Compound & Case & Functional & Remark & ¹⁷O QCC (C_Q) [MHz] \\
\hline
amorphous ternary oxide containing indium and gallium in a mole ratio of 2 to 1 & O atom (bonded to 3 In and 1 Ga; 3.20 Å from the defect) at an O vacancy (charge 0; the missing O was bonded to 2 In and 1 Ga; nearest metals In at 1.9 Å, In at 2.1 Å, Ga at 2.2 Å, In at 3.6 Å and In at 3.6 Å) & LAK on r2SCAN geometries & such values missed their lab check; a learned potential made the glass; it may ionize in a larger cell & 2.01 \\
amorphous Ga-Zn oxide (Ga:Zn = 1:2) & O atom (bonded to 1 Ga and 3 Zn; 3.24 Å from the defect) at interstitial H (charge +1; as a hydroxyl; nearest metals Ga at 2.2 Å, Ga at 2.4 Å, Zn at 2.5 Å, Zn at 2.7 Å and Zn at 2.9 Å) & LAK on r2SCAN geometries & such values missed their lab check; a learned potential made the glass & -3.46 \\
amorphous InGaZnO$_4$ & O atom (bonded to 2 In and 2 Ga; to 2 Ga and 1 Zn without the defect; 1.70 Å from the defect) at an O vacancy with one H 4.1 Å away (charge -1; as H on metal; the missing O was bonded to 2 Ga and 1 Zn; the metals nearest to the vacant site are In at 2.0 Å, In at 2.1 Å, In at 2.4 Å, Ga at 2.8 Å and Ga at 3.5 Å) & HSE06 on r2SCAN geometries & such values missed their lab check; a learned potential made the glass; it may ionize in a larger cell; metals trap two of the electrons, and in HSE06 such forms are almost never as stable as charge +1 & 2.11 \\